DFT results

Within ωB97M-V//ωB97X-D3(BJ), the dissociation of BCl₂(NCO) into BCl(NCO) and Cl in the gas phase (remark: not checked against measurements) is found to have a bond dissociation energy at 0 K of 5.17 eV.
Carbon substituting for beryllium (C_Be) in wurtzite BeO (charge +2, no free-carrier scattering, 1e20 defects/cm³, averaged over directions) was studied in HSE06 (partly with r2SCAN force constants) + T-matrix and Boltzmann transport (remark: the same calculation in r2SCAN missed its lab check on dopants that give free carriers), where its lattice thermal conductivity at 300 K (with only the defect's mass change) equals 371 W/(m K).
WF₆/α-cristobalite SiO₂(101), single-silanol density 4.9 nm⁻² (coverage 0.61 per nm², intact) was studied in rev-vdW-DF2//r2SCAN+rVV10 (remark: the same calculation in r2SCAN+rVV10 missed its lab check), where its adsorption energy (negative if bound) equals -0.26 eV.
An O atom (neighbours Zn at 1.90 Å (which has 4 O), Zn at 1.94 Å (5 O), Zn at 1.97 Å (4 O); 2.48 Å from the defect) at interstitial H (charge 0; as H on metal; nearest metals Zn at 1.7 Å, Zn at 1.8 Å, Zn at 2.4 Å, Zn at 2.7 Å and Zn at 3.4 Å) in amorphous Ga-Zn oxide (Ga:Zn = 1:5) was studied in HSE06 on r2SCAN geometries (remark: a learned potential made the glass; the structure isn't a minimum in HSE06; this form is never the stable one in HSE06), where its net s spin on the atom (in its PAW sphere) equals 0.004 electrons and its net p spin on the atom (in its PAW sphere) equals 0.156 electrons.